DFT results

When a surface Ti atom (bonded to 5 N, and to Cl of the adsorbate; level with the adsorbate-free surface's top heavy atom; one of 2 alike) beside intact adsorbed SOCl2 on TiN(100) (clean surface) (at a coverage of 0.86/nm²) is calculated with r2SCAN+rVV10 (remark: partly dissociated, with a bond stretched by over 18%; at best metastable, as a reacted form is lower), the shortest Ti–N bond is 2.10 Å, the distance from Ti to its farthest bonded N neighbor is 2.15 Å and the bond length between surface Ti and adsorbate Cl is 2.50 Å.